Calculated properties

| compound | case | method | remark | d$_{min}$(Cu–Cu) [Å] | length of the longest copper–copper bond [Å] | interatomic distance of the Cu-C bond (substrate to adsorbate) [Å] | interatomic distance of the Cu-In bond (substrate to adsorbate) [Å] |
|---|---|---|---|---|---|---|---|
| clean Cu(100) | surface Cu atom (bonded to 8 Cu, and to C and In of the adsorbate; 0.2 Å above the adsorbate-free surface's top heavy atom; one of 2 alike) beside reacted InMe3 (split into CH3In (on Cu) and 2 × CH3 (on Cu)), adsorption density 0.99 nm⁻² | r2SCAN+rVV10 | other products may be lower | 2.43 | 2.65 | 2.09 | 2.83 |